Calculated properties

Crystal  Space group  Method  Result  experiment
BO<sub>3</sub>Tm  Ama2  r2SCAN  density 6.68 g/cm³; energy above competing phases 86 meV/atom  -
ZrTaC2  P63/mmc  r2SCAN  density 10.26 g/cm³; energy above competing phases 92 meV/atom; cohesive energy 8.02 eV/atom; states at Fermi level 0.56 per eV per atom  -
PdSi2S5  Amm2  optB86b-vdW  density 3.07 g/cm³; energy above competing phases 26 meV/atom  -
thortveitite-type O<sub>7</sub>Si<sub>2</sub>Y<sub>2</sub>  -  PBE  density 3.92 g/cm³; energy above competing phases -17 meV/atom; cohesive energy 6.80 eV/atom  density = 4.02 g/cm³ (β, theoretical (X-ray) density)